Calculations on the aluminum-scandium pair (Al_{Zr}–Sc_{Zr}) in monoclinic zirconium(IV) oxide (charge -1, spin 1/2, about C1 symmetry, nucleus: Zr with 7 O at 2.05 to 2.31 Å, 2.31 Å from the atom with the most spin) with PBEsol on HSE06 geometries (remark: this charge is never the stable one; the isotropic part lacks core polarization) yield a Zr-91 spin-dipolar hyperfine constant A_dip (A∥ = A_iso + 2A_dip) of 0.43 MHz. With DD-PBE0 on HSE06 geometries, we obtain for the nitrogen-silicon pair (N_{O}–Si_{Hf}) in ordered Hf0.5Zr0.5O2 (Pc) (polar orthorhombic phase, Hf and Zr in alternate (001) planes, charge 0, spin 1/2, on the O site with 2 Hf and 1 Zr at a mean 2.11 Å, about C1 symmetry, nucleus: Zr with 6 O at 2.11 to 2.31 Å and 1 N at 2.32 Å, 2.32 Å from the atom with the most spin) (remark: this charge is never the stable one; the isotropic part lacks core polarization) a Zr-91 spin-dipolar hyperfine constant A_dip (A∥ = A_iso + 2A_dip) of 0.46 MHz.